Hf5Si3 (hafnium silicide) [#193], on the lattice of Nb5Si3
functional: PBE
average distance from each atom to its closest neighbor: 2.615 Å
Hf-site bond distance averaged over the first neighbor shell: 2.952 Å

ilmenite-type MnSnO3 [R-3], +2.25% shear strain between [11-20] and [0001]
functional: PBEsol
remark: not the ground state
average distance from each atom to its closest neighbor: 2.062 Å
minimum distance from O to its nearest neighbors: 2.056 Å
distance from O to its farthest first-shell neighbor: 2.357 Å

Ge1 Hf1 O8 Si1 Zr1 [#82], +2.25% uniaxial strain along [100], other dimensions held
functional: PBE
average distance from each atom to its closest neighbor: 1.811 Å
minimum distance from Zr to its nearest neighbors: 2.199 Å
distance from Zr to its farthest first-shell neighbor: 2.272 Å

Mo-Ag compound MoAg [#51], on the lattice of MoIr
functional: PBEsol
average distance from each atom to its closest neighbor: 2.615 Å
average distance from the Ag site to its 12 nearest neighbors: 2.744 Å